Computed values

The (010) surface of CsRbHOCl (Cm) (12.9 Å film) was studied in DFT-PBEsol, where its electron affinity (EA) equals 1.38 eV.
Within HISS, Mn substituting for Fe in FeCo3Ga2 (P-3m1) (16.7% Mn) is found to have a highest spin moment of any atom of 3.833 μ_B.
The neutral indium self-interstitial in In$_2$Sb$_2$SeTe$_5$ (Cm) (30-atom cell, chemical potentials of the pure elements) was studied in PET-MAD-S 1.6 (machine-learned potential) (remark: doubtful: it includes the strain energy of another functional's geometry), where its defect formation energy equals 0.30 eV.
Cd$_3$HgS$_2$Se$_2$ (R3m) was studied in hybrid DFT (HSE06), where its atomic volume equals 27.3 Å3/atom.
Within MACE-MPA-0 (machine-learned potential), a neutral vacant zinc site in CaLa$_2$Zn (P4mm) (32-atom cell, chemical potentials of the pure elements) is found to have a defect formation energy of 0.99 eV.
Sc6Sn2N (Fm-3m) was studied in hybrid DFT (HSE06), where its calculated E$_g$ equals 0.00 eV.
Within PET-MAD-S 1.6 (machine-learned potential), a carbon-for-nitrogen substitution (site 4 of 8) in N$_8$Sc$_5$Y$_3$ (Cm) (1 out of 16) is found to have a substitution energy of 3.82 eV.
A slab model of the (100) surface of CaRuSn (around 9 Å in thickness, indices relative to the ordered structure's axes, outermost Ca exchanged for Sr) was studied in DFT-PBEsol, where its density of electronic states g(E) within roughly 0.2 eV on either side of the Fermi level equals 0.807 states/eV per atom.
Within DFT-PBEsol, a (001) slab of AlLa$_3$Mg (Cmcm) (10.9 Å slab) is found to have a specific surface energy of 0.86 J/m².
Within DFT (r2SCAN), a zirconium-for-titanium substitution (site 2 of 4) in Al$_6$CuTi$_7$ (P2/m) (1 out of 14) is found to have an a-axis lattice constant of 6.901 angstrom, a b of 2.839 angstrom, a lattice parameter c of 11.62 angstrom, an average bond length at the dopant site (12 nearest neighbors) of 2.878 angstrom and a relative change in mean atomic volume of 1.501 %.
The (11-20) surface of ScHfN (P3m1) (4.8 Å film) was studied in HISS, where its density of electronic states g(E) within roughly 0.2 eV on either side of the Fermi level equals 0.612 states/eV per atom.
Within DFT (LDA), a neutral titanium-on-cobalt antisite defect in Al$_3$Co$_2$Ti (P4/mmm) (supercell size: 24 atoms) is found to have a density of electronic states g(E) within roughly 0.4 eV on either side of the Fermi level of 0.718 states/eV per atom.
Within r2SCAN+D3(BJ)-ATM, a sheet of Mo2S3Se (Pmc21) (1 layer) (remark: doubtful) is found to have an electron affinity (EA) of 4.48 eV.
A magnesium-for-beryllium substitution in BeCsCuS$_2$ (Cmme) (1 out of 8) was studied in hybrid DFT (HSE06), where its calculated largest E$_g$ near the Fermi energy equals 2.909 eV and its calculated electronic gap between occupied and empty levels equals 2.909 eV.
When Cl3CoRb (P63/mmc) is measured, a = 6.999, c = 5.996 Å (hexagonal, CsNiCl3 type, single crystal, single-crystal X-ray diffraction). hexagonal perovskite Cl$_3$CoRb (P6$_3$/mmc) was studied in hybrid DFT (HSE06), where its a-axis lattice constant equals 7.127 angstrom, its lattice parameter c equals 6.040 angstrom, its theoretical density equals 3.135 g/cm3, its average nearest-neighbour interatomic distance equals 2.678 angstrom and its smallest interatomic separation equals 2.456 angstrom.
A (001) film of Li2CuSn2 (about 10 Å thick, with In for the outermost Li) was studied in SCAN+rVV10, where its work function Φ equals 4.41 eV.